Compound, Symmetry, Theory, Distance to the next valence band [eV]
CuRbCsAs, "Ama2, No. 40", r2SCAN+rVV10, 0.45
Rb2SiF6, "P63mc, No. 186", DFT-r2SCAN, 0.00
TiBa2OF6, "Cc, No. 9", DFT-r2SCAN, 0.03
Rb3AsBr6, "P21/c, No. 14", r2SCAN+rVV10, 0.00
K4PdP2S8, P-1, r2SCAN+rVV10, 0.03
Ta2Ba2S7, "C2/m, No. 12", r2SCAN+rVV10, 0.19
SiC2N4, "Pn-3m, No. 224", DFT-r2SCAN, 0.00
C12H14Cl2N2Zn, "C2/c, No. 15", r2SCAN+rVV10, 0.00
CdAgYCl6, "P-31c, No. 163", r2SCAN+rVV10, 0.00
HgCs2H2Br6, "C2/m, No. 12", r2SCAN+rVV10, 0.58
C22H18Cl2N2Pd, P-1, r2SCAN+rVV10, 0.21
Ca3BaSi10O6N12, "P1, No. 1", DFT-r2SCAN, 0.37
HgCsBr2F, "P21/m, No. 11", r2SCAN+rVV10, 0.14
Li2CdI4, I-4, r2SCAN+rVV10, 0.00
AgNaK2Se2, "Ibam, No. 72", r2SCAN+rVV10, 0.02
Ho3InS6, Pnnm, DFT-r2SCAN, 0.00
Sc2BaTe4, "Pnma, No. 62", r2SCAN+rVV10, 0.10
LiAlMo2O8, P-1, DFT-r2SCAN, 0.00
Cs3LiCe2Se6, C2/m, r2SCAN+rVV10, 0.00
rhombohedral AlLiK2F6, -, DFT-r2SCAN, 0.04
In2Ag2TeSe3, "C2, No. 5", r2SCAN+rVV10, 0.08
C16H16N4OS, "P-1, No. 2", r2SCAN+rVV10, 0.01
SnHgAg2Te2Se2, "C2, No. 5", r2SCAN+rVV10, 0.02
BiNaSeS, "R3m, No. 160", r2SCAN+rVV10, 0.52